Calculated properties

Compound; Space group; Functional; Remark; Heat of formation [eV/atom]
W2TaSnS8; P-6m2; rev-vdW-DF2; -; -0.77
SnSi2Ge3; Imm2; DFT-LDA; -; 0.04
Sn2BrI3; P3m1; DFT-LDA; doubtful: it includes the strain energy of another functional's geometry; -0.87
CaCo2O4; Fd-3m; r2SCAN meta-GGA; -; -1.82